Calculated properties

Q: What does DLPNO-CCSD(T)/CBS//B3LYP-D4 plus ωB97M-V/SMD solvation give for the aqueous cleavage of the Si-O bond of Si(OSiH3)F2-OSiH3 (a cluster model of SiO2) by HF (1 further explicit water, etchant at 1 mol/L, associative path) (remark: this method missed its lab check; in ωB97M-V/SMD it lies below a neighboring minimum, so is no barrier from that side)?
A: The first transition-state free energy with respect to infinitely separated reactants (silicon–fluorine bond formation and hydrogen transfer, 25 °C) is 58.6 kJ mol⁻¹.

Q: What does LC-ωPBE-D3(BJ)/SMD//B3LYP-D4 give for the aqueous cleavage of the Si-Cl bond of SiH3-Cl by F⁻ (3 further explicit waters, etchant at 1 mol/L, associative path) (remark: this method missed its lab check; no saddle was found, so a constrained structure stands in for it; in ωB97M-V/SMD it lies below a neighboring minimum, so is no barrier from that side)?
A: The free energy of the Si–F bond-forming transition state TS1 relative to the isolated reactants at 25 °C is 28.8 kJ mol⁻¹.